DFT results

crystal  theory  remark  internal W-O bond length of the adsorbate [Å]
WOCl$_3$ on Si-terminated tetragonal WSi$_2$(112)  rev-vdW-DF2  the surface itself rearranges; some starts fell apart, so it may be short-lived  2.12